Calculations on a sheet of WSeTe (+0.75% uniaxial strain along a shortest lattice vector) with CHGNet 0.3.0 (machine-learned potential) yield a lowest ω_opt(Γ) (< 0 if imaginary) of 97.04 cm-1.
Calculations on orthorhombic Al₂GaAsSb₂ (Imm2) with r2SCAN yield a lowest ω_opt(Γ) (< 0 if imaginary) of 70.04 cm-1.
With PBEsol, we obtain for antifluorite lithium telluride a lowest ω_opt(Γ) (< 0 if imaginary) of 260.8 cm-1, a mean high-frequency relative permittivity of 5.078, an orientationally averaged refractive index in the long-wavelength limit of 2.253 and a signed birefringence (n_ε − n_ω) of 0.000.
With PBE, we obtain for B2 cobalt aluminide (Pm-3m) (uniaxial [111] strain of +3%) a lowest ω_opt(Γ) (< 0 if imaginary) of 293.7 cm-1.
Calculations on cubic potassium niobate ((110) in-plane biaxial strain of -1.5%) with PBE yield a lowest ω_opt(Γ) (< 0 if imaginary) of -225.1 cm-1.
With PBE, we obtain for cubic ordered Al₀.₇₅In₀.₂₅N (P-43m) (3 GPa) a lowest ω_opt(Γ) (< 0 if imaginary) of 192.8 cm-1.
Calculations on hexagonal sodium zinc vanadium oxide (Na₂ZnVO₄) (P-6m2) with SevenNet-l3i5 (machine-learned potential) yield a lowest ω_opt(Γ) (< 0 if imaginary) of 51.79 cm-1.
With PET-OMat-S (machine-learned potential), we obtain for orthorhombic cobalt tantalum silicide (CoTaSi₂) (Pmmm) a lowest ω_opt(Γ) (< 0 if imaginary) of -97.03 cm-1.
With PET-OMAD-S+D3(BJ) (machine-learned potential), we obtain for trigonal ordered MoS₁.₅Se₀.₅ (P3m1) ([11-20]–[0001] shear strain: +2.4%) a lowest ω_opt(Γ) (< 0 if imaginary) of 35.43 cm-1.
With r2SCAN, we obtain for tetragonal PNbS₄ (I-4) ((001) in-plane biaxial strain of +2%) a lowest ω_opt(Γ) (< 0 if imaginary) of 108.9 cm-1.
With PBEsol, we obtain for tetragonal Ga₂NAs (P-4m2) a lowest ω_opt(Γ) (< 0 if imaginary) of 103.2 cm-1.
With r2SCAN, we obtain for antiperovskite Ca3PbO (Pm-3m) (+2% uniaxial strain along [110]) a lowest ω_opt(Γ) (< 0 if imaginary) of 89.76 cm-1.